DFT results

r2SCAN meta-GGA gives Ca1 Ni1 Sb2 (space group No. 129) a lattice constant a of 4.341 Å and a lattice constant c of 9.938 Å.

r2SCAN meta-GGA gives La2PdGe2 (space group C2/m) a density of states within about 0.4 eV of the Fermi level of 0.534 states/eV per atom.

MACE-MPA-0 (machine-learned potential) gives Sr2ScTiO6 (space group Fm-3m) a shear modulus (Hill average) of 66.84 GPa, a Young's modulus (Hill average) of 174.1 GPa, an elastic constant C11 of 275.2 GPa, an elastic constant C12 of 82.77 GPa, an elastic constant C44 of 52.19 GPa and a highest zone-centre vibration of the computed cell of 737.5 cm⁻¹.

Experimentally, bulk Pt1 U1 (phase not stated) has a band gap of 0 eV (a metal, no gap). HSE06 hybrid DFT gives the (112̄0) Pt1 U1 surface (space group No. 166) (5.7 Å thick film) a calculated band gap of 0.00 eV.

HSEsol predicts that the (111) vacancy-ordered double perovskite Rb₂PdI₆ surface (6.4 Å thick film) has an ionization energy of 6.17 eV.

r2SCAN meta-GGA predicts that Cs2PoCl2Br4 (space group I4/mmm) has a formation energy of -1.51 eV/atom.

r2SCAN meta-GGA predicts that the (001) Bi1 Co1 Zr3 surface (space group No. 11) (13.9 Å thick film) has a density of states within about 0.2 eV of the Fermi level of 0.864 states/eV per atom.

DFT (PBEsol) gives Co3 Ir1 Ni1 (space group No. 160) an elastic constant C13 of 129.2 GPa, an elastic constant C33 of 446.7 GPa, an elastic constant C44 of 108.4 GPa, a largest spin moment on one atom of 1.751 μB, a Poisson's ratio (Hill average) of 0.281 and a longitudinal speed of sound in a polycrystal of 5.845 km/s.

HSE06 hybrid DFT gives the (110) surface of LaSc2Al3 (space group P4/mmm) (4.9 Å film) a density of states within about 0.2 eV of the Fermi level of 0.520 states/eV per atom.

DFT (PBEsol) predicts that Sc substituting for Ti (10-fold site) in Ti3Co5 (space group Cmmm) (1 in 12) has a lattice constant a of 6.406 Å, a lattice constant b of 7.656 Å, a lattice constant c of 3.873 Å, a mean distance from the doped site to its 10 nearest neighbours of 2.580 Å and a change in volume per atom of 0.989 %.

DFT (PBEsol) predicts that Ni1 Pt2 Zr5 (space group No. 115) has a volume of 18.2 Å³/atom.

r2SCAN+rVV10 gives the (10-10) surface of LaNi2Ga (space group P63/mmc) (3.6 Å film) a density of states within about 0.2 eV of the Fermi level of 0.792 states/eV per atom.

AM05 gives Ag1 Cu4 In4 Pd3 (space group No. 156) (remark: doubtful: it includes the strain energy of another functional's geometry) a formation energy of -0.15 eV/atom.

rev-vdW-DF2 gives Co3 Ni1 Ti2 (space group No. 166) (remark: doubtful: the cells may be in different spin or electronic states, so their differences needn't come from the stated change) a density of states within about 0.4 eV of the Fermi level of 1.418 states/eV per atom.

HSE06 hybrid DFT gives the (101) surface of SrGa6 (space group P4/nbm) (7.2 Å film) (remark: doubtful: the cells may differ in a second way, such as a distortion that only some of them made, so their differences needn't come from the stated change) a work function of 3.79 eV.

DFT (PBEsol) gives Zn substituting for Fe (11-fold site) in MgFe6P4 (space group P-6m2) (8.33% Zn) a density of states within about 0.4 eV of the Fermi level of 0.813 states/eV per atom, a spin polarisation near the Fermi level of -12.49 %, a net spin moment of the cell of 2.385 μB and a largest spin moment on one atom of 0.980 μB.

r2SCAN+rVV10+SOC predicts that a neutral vacancy on the nickel sublattice (V_Ni) (12-fold site) in Ge1 Ni2 (space group No. 189) (27-atom simulation cell) has a density of states within about 0.4 eV of the Fermi level of 0.443 states/eV per atom.

r2SCAN+SOC predicts that Ge3 La1 Y1 (space group No. 15) has a density of states within about 0.4 eV of the Fermi level of 0.490 states/eV per atom.

DFT (PBEsol) gives the (101) Mo5 Nb1 Ta4 surface (space group No. 123) (9.4 Å thick film) a surface energy of 3.51 J/m2.

r2SCAN+rVV10 predicts that Co5 Fe1 Ga2 (space group No. 139) has a density of states within about 0.4 eV of the Fermi level of 0.603 states/eV per atom, a spin polarisation near the Fermi level of -47.22 % and a largest spin moment on one atom of 3.069 μB.

DFT (PBEsol) gives a neutral vacancy on the oxygen sublattice (V_O) (site 3 of 4) in Mg1 O8 Zn7 (space group No. 5) (32-atom cell, chemical potentials of the pure elements) a formation energy of 4.19 eV.

r2SCAN meta-GGA predicts that Ca3 Mg2 Nb1 O6 (space group No. 5) has a mean distance from Mg to its 6 nearest neighbours of 2.200 Å and a mean distance from Ca to its 6 nearest neighbours of 2.352 Å.

DFT (PBEsol) gives Bi1 Mg6 Sn5 (space group No. 71) a formation energy of -0.16 eV/atom.

r2SCAN meta-GGA gives La8SiGe5 (space group I-4) a density of states within about 0.4 eV of the Fermi level of 0.376 states/eV per atom.